Calculated properties

Within r2SCAN+DMFT at 600 K with no U on the anions, paramagnetic, from the conductivity under 0.5 eV, O3-NaTiO2 (R-3m) is found to have a plasma energy of the conductivity under 0.5 eV by DMFT of 2.84 eV.
Within r2SCAN+DMFT at 600 K with a fixed double counting, paramagnetic, from the conductivity under 0.5 eV, Mn₆FeCo₅ (No. 71) is found to have a plasma energy of the conductivity under 0.5 eV by DMFT of 4.50 eV.